Simulation summary

NiRh5Zn4 (P4/mmm); DFT-r2SCAN; average QTAIM charge of Ni 0.31 e; average QTAIM charge of Rh -0.43 e; average QTAIM charge of Zn 0.46 e
C₅H₄BrClCuN (P2₁/c); r2SCAN+rVV10; mean Bader basin volume V_Bader of N 13.3 Å^3; mean Bader basin volume V_Bader of H 6.3 Å^3; mean Bader basin volume V_Bader of Cu 13.8 Å^3; mean Bader basin volume V_Bader of C 10.3 Å^3; mean Bader basin volume V_Bader of Br 31.9 Å^3; mean Bader basin volume V_Bader of Cl 30.4 Å^3
Zr₄ZnSnC₂ (P6̄m2); DFT-r2SCAN; CIELAB lightness L* 75; a* 1; b* coordinate in CIELAB colour space 8; CIELAB chroma C* 8
Ag₃Bi₃MnSe₈ (R3̄m); r2SCAN+rVV10; centre of gravity of the occupied Mn 3d states with respect to the Fermi energy -3.48 eV; 4p-projected electron count per Se site in the occupied bands 4.6; centre of gravity of the occupied Se 4p states with respect to the Fermi energy -2.92 eV
Rh₂AgSn₂ (P4/mbm); DFT-r2SCAN; Vzz(Rh) 1.71 ×10²¹ V/m²; electric field gradient asymmetry η at the rhodium nucleus 0.19; Vzz(Ag) 8.35 ×10²¹ V/m²; electric field gradient asymmetry η at the silver nucleus 0.00; Vzz(Sn) -14.2 ×10²¹ V/m²; electric field gradient asymmetry η at the tin nucleus 0.34
CuNi2Co3S8 (R3m); DFT-r2SCAN; density of electronic states at εF 0.49 per eV per atom
Ba₆N₃H₂Cl (P3̄m1); r2SCAN+rVV10; effective mass of electrons 0.80 m_0
C₇H₁₆AgB₁₁N₄ (P1̄); r2SCAN+rVV10; 2p-projected electron count per N site in the occupied bands 3.5; band center ε_2p − E_VBM of occupied N states -3.41 eV; 1s-projected electron count per H site in the occupied bands 0.8; band center ε_1s − E_VBM of occupied H states -3.51 eV